Computed values

- YScGaN3 (P3m1), neutral N interstitial, under -3% of biaxial strain in the (0001) plane, 24-atom cell, from the pure elements: DFT-PBE E_f 3.62 eV
- Zn4CdMgO6 (Cm, #8), neutral oxygen self-interstitial, relative to the pure elements, supercell of 24 atoms: SevenNet-l3i5 (machine-learned potential) E_f 1.81 eV
- ε-dititanium nitride, neutral nitrogen self-interstitial, 24-atom simulation cell, Ti-rich chemical potentials: DFT-PBE E_f 2.58 eV
- Al6Se5S (Cm), neutral Se interstitial, 36-atom cell, from the pure elements: PBE+D3(BJ) E_f -0.42 eV
- PbGeC2 (P-4m2, #115), neutral lead vacancy, relative to the pure elements, supercell of 32 atoms: DFT-r2SCAN (remark: doubtful: it includes the strain energy of another functional's geometry) E_f 4.01 eV
- HgPbS2 (R3m, #160), neutral mercury vacancy, relative to the pure elements, supercell of 28 atoms: DFT (LDA) (remark: doubtful: it includes the strain energy of another functional's geometry) E_f 2.45 eV
- ordered Sn0.5Si0.5O2 (Cmmm, #65), neutral oxygen vacancy (4-fold site), relative to the pure elements, supercell of 24 atoms: DFT-r2SCAN E_f 3.96 eV
- CuBa2O2Cl (R-3m, #166), neutral copper vacancy, relative to the pure elements, supercell of 24 atoms: PBE+D3 (remark: doubtful: it includes the strain energy of another functional's geometry) E_f 1.73 eV
- ordered Ge0.25Si0.75 (P3m1, #156), neutral germanium vacancy, 36-atom simulation cell, Ge-rich chemical potentials: DFT-r2SCAN E_f 3.53 eV
- ScInN2 (P4/mmm), neutral Sc vacancy, 32-atom cell, from the pure elements: SevenNet-l3i5+D3(BJ) (machine-learned potential) E_f 7.33 eV
- gallium oxide (P-1, #2), neutral oxygen vacancy (site 1 of 3), 30-atom simulation cell, Ga-rich chemical potentials: DFT-PBE E_f 0.77 eV
- cristobalite-type boron arsenate (I-4, #82), neutral arsenic-on-boron antisite, relative to the pure elements, supercell of 30 atoms: DFT-PBEsol E_f 5.21 eV
- NiPtK4H4 (P4/mmm, #123), neutral potassium self-interstitial, relative to the pure elements, supercell of 30 atoms: DFT-PBEsol E_f 1.69 eV
- LiSbTi2S6 (R3, #146), neutral sulfur self-interstitial, relative to the pure elements, supercell of 30 atoms: DFT (LDA) (remark: doubtful: it includes the strain energy of another functional's geometry) E_f 0.11 eV
- NbWS2Se2 (P3m1), neutral W vacancy, 24-atom cell, from the pure elements: MACE-MPA-0 (machine-learned potential) (remark: doubtful: it includes the strain energy of another functional's geometry) E_f 3.38 eV
- Al2InP2As (P3m1, #156), neutral aluminum vacancy (next to 1 As and 3 P), relative to the pure elements, supercell of 24 atoms: DFT-PBEsol E_f 4.54 eV
- MoTiS2Se2 (P3m1, #156), neutral molybdenum vacancy, relative to the pure elements, supercell of 24 atoms: PBE+D2 (remark: doubtful: it includes the strain energy of another functional's geometry) E_f 5.46 eV
- TiZrHf2N4 (P2/m, #10), neutral hafnium vacancy (site 2 of 2), relative to the pure elements, supercell of 32 atoms: SevenNet-0 (machine-learned potential) E_f 2.70 eV
- AlLiAs2O7 (C2, #5), neutral oxygen vacancy (next to 1 Al, 1 As and 1 Li), relative to the pure elements, supercell of 33 atoms: SevenNet-l3i5 (machine-learned potential) E_f 2.09 eV
- Pb2HfBa3O9 (P4/mmm, #123), neutral oxygen vacancy (site 4 of 4), relative to the pure elements, supercell of 30 atoms: DFT-PBEsol (remark: doubtful: two programs disagree under PBEsol) E_f 3.73 eV
- MoNiSi (F-43m), neutral Mo-on-Si antisite, 24-atom cell, from the pure elements: MACE-MPA-0 (machine-learned potential) E_f 1.96 eV
- Hf2Ti2CN3 (R-3m), neutral N vacancy (next to 6 Ti), 32-atom cell, from the pure elements: PET-OMat-S (machine-learned potential) E_f 2.91 eV
- HfZrTiN3 (P3m1), neutral N vacancy (next to 3 Ti and 3 Zr), 24-atom cell, from the pure elements: MACE-MPA-0 (machine-learned potential) E_f 2.80 eV
- Mg2Au3 (P-3m1, #164), neutral gold-on-magnesium antisite, 30-atom simulation cell, Mg-rich chemical potentials: MS2 (remark: doubtful: it includes the strain energy of another functional's geometry) E_f 1.51 eV